DFT results

| Compound | Case | Theory | Remark | Result |
|---|---|---|---|---|
| Ir(C2H4)2(acac)* → Ir(C2H4)2* + acac* on Ir(111) | acac: acetylacetonate | r²SCAN+rVV10//rev-vdW-DF2 | this method puts whole depositions too far uphill | reaction energy with each species adsorbed separately -0.61 eV |
| amorphous SiO2 surface bearing 4.1 OH groups per nm² | reaction [C6H4N3]* + Hf(NMe2)4 → NMe2* + [C6H4N3]Hf(NMe2)3 (Hf(NMe2)4 = tetrakis(dimethylamido)hafnium) at a full inhibitor layer of benzotriazole (bound by benzotriazole + OH* → C6H4N3* + H2O; 2.1 per nm²), less one molecule per cell,, 1.45 nm² cell | ωB97M-V//r²SCAN+rVV10 | not checked against measurements; one patch of a glass that a learned potential made; the reference layer relaxed to a lower form; the slab has a lower form | ΔE_rxn (separated reactants → adsorbed products) -1.89 eV; ΔE, separated reactants → separated products -0.41 eV |